Simulation summary

r²SCAN+rVV10 gives a neutral Ba vacancy (site 1 of 2) in Ba3NbFe2O9 in P-3m1 (30-atom cell) a net spin magnetization integrated over the cell of 16.1 μB and a largest single-site spin moment (m_max) of 3.469 μB. DFT-r2SCAN predicts that monoclinic Nb3TaTi in C2/m has a cell volume per atom of 17.8 Å³ per atom. DFT-PBEsol gives 1T-palladium ditelluride a lattice parameter a of 4.039 Å and a c lattice constant of 5.055 Å. In the lab, it shows a = 4.037, c = 5.132 Å (merenskyite). DFT-r2SCAN gives orthorhombic AgRu5Y6 in Immm a formation energy per atom of -0.35 eV atom⁻¹. DFT-r2SCAN gives the (100) tetragonal La5NS4 surface in I4/mmm (film 8.1 angstroms in thickness) an E_vac − EF of 2.63 eV. DFT (LDA) predicts that Ga on the In site (GaIn) in rhombohedral InTi2N in R-3m (1/7 substitution) has a density of states N(E) averaged over approximately EF ± 0.4 eV of 0.554 states/eV per atom. SevenNet-0 (machine-learned potential) predicts that orthorhombic Cu2Ca3O5 in Immm has a formation energy per atom of -2.05 eV atom⁻¹. DFT-r2SCAN gives a neutral Hf vacancy (VHf) in cubic Ni4PtHf in F-43m (supercell of 24 atoms) a mean outward NN displacement Δr around the defect of -0.009 Å and a maximum host-atom displacement of 0.016 Å. MGGAC predicts that the (100) surface of CdZnS2 in Pmn21 (7.9 Å film) has a CBM depth below vacuum of 3.56 eV. DFT-HSE06 predicts that Zn on the Fe site (ZnFe) in tetragonal NiPtFe2 in I4/mmm (1/16 substitution) (remark: doubtful) has a net spin magnetization integrated over the cell of 55.86 μB. DFT-PBEsol gives a thin film exposing the (100) face of SrS3 (strontium trisulfide) (thickness ~13 Å, Se replacing the outermost S atoms) an average nearest-neighbour interatomic distance of 2.340 Å, a geometric thickness (center to center of the outermost atoms) of 12.88 Å and a distance from a substituent to the closest unsubstituted atom of the slab of 2.234 Å. DFT-r2SCAN predicts that the (010) monoclinic LuH2O2Cl surface in P21/m (film 5.2 angstroms in thickness) has an ionization potential of 7.58 eV.